DFT results

r²SCAN on HSE06 geometries gives a N_Si center in zinc blende SiGe (an ordered alloy, charge 0, spin 1/2, about Td symmetry, nucleus: Ge with 4 Si at 2.40 to 2.41 Å, 7.05 Å from the atom with the most spin, mean of 12 alike) (remark: rough, as it's sensitive to the k-mesh; the isotropic part lacks core polarization) an isotropic ⁷³Ge hyperfine coupling a of -4.34 MHz and an axial ⁷³Ge hyperfine coupling b (A∥ = a + 2b) of -0.03 MHz.

r2SCAN predicts that decohesion between adjacent (110) planes in zinc(II) selenide (space group #216) (cleavage across an interplanar gap of 2.00 Å, exposing Zn and Se atoms on each side) has a traction (at a rigid opening of 1.4 Å) of 6.58 GPa, a traction (at a rigid opening of 1.9 Å) of 2.83 GPa, a traction (at a rigid opening of 2.6 Å) of 1.08 GPa and a traction (at a rigid opening of 3.6 Å) of 0.23 GPa.

HSE06 gives O-vacancy defect in a-In-Ga-Zn-O of metal composition In:Ga:Zn = 4:2:3 (atomic) (averaged over 4 sites whose O site has 3 In and 1 Zn neighbours, Fermi energy at the CBM, μ taken from ½O₂) (remark: a learned potential made the glass; not checked against measurements; some of its traps are shallow in r2SCAN, and may ionise in a larger cell) a formation energy (charge 0) of 3.31 eV.

HSE06 ΔSCF on r²SCAN+rVV10 geometries gives a surface Hf atom (bonded to 6 O, and to F of the adsorbate; 1.9 Å below the adsorbate-free surface's top heavy atom) beside intact adsorbed CF4 on hydroxylated monoclinic HfO₂(1̄11) surface (2.3 terminal OH/nm², 2.3 bridging OH/nm²) (adsorbed at an areal density of 0.76/nm²) (remark: its lab check passed, but had no case like this; its calibration, in a metal, may not carry over; less sure for a transition metal in a compound) a core-level Hf 4f7/2 binding energy (from the vacuum level of the adsorbate-free surface, calibrated to one measured line) of 21.54 eV.